First-principles data

We ran r2SCAN+U on NiGeTeO6 (No. 102) and found that its average volume per atom is 10.3 Å³ per atom.

When the P42/nmc ZrO2(100)/P42/mnm MgF2(100) interface, lattice match 2 is calculated with r2SCAN+rVV10, the ideal work of separation (W_sep) is 1.15 J/m^2, the shortest distance across the interface is 1.96 angstrom and the interfacial dipole is -2.30 eV.

When the Fm-3m Cu(100)/P-421m BaTe3(001) interface is calculated with r2SCAN+rVV10 (remark: this method failed a lab check: work of separation), the ideal work of separation (W_sep) is 1.62 J/m^2.

When single-layer WSSe (S side down) on an Ag(111) electrode is calculated with r2SCAN+rVV10, the unrelaxed interfacial cleavage energy is 0.647 J/m^2, the equilibrium interlayer distance deq is 2.75 angstrom, the WF of the contact is 4.63 eV and the shift of the vacuum level caused by the 2D overlayer is -0.926 eV.

When a P-6m2 InSe(0001)/I4/mmm Ba2ZrS4(001) heterostructure is calculated with r2SCAN+rVV10 with HSE06 band edges, the VBO (film − the substrate) is -0.428 eV and the CBO (film − the substrate) is -0.689 eV.

We ran r²SCAN on Ir2HfSi (No. 63) and found that its average volume per atom is 15.3 Å³ per atom.

We ran r2SCAN+rVV10 on the C2/c Ta2O5(100)/P3221 SiO2(10-10) interface and found that its shortest distance across the interface is 1.64 angstrom.

When I-4 ZnAl2Se4(001) on Fd-3m Si(100), fit 2 is calculated with r2SCAN+rVV10 with HSE06 band edges, the VBO (film − the substrate) is -1.54 eV and the CBO (film − the substrate) is 0.570 eV.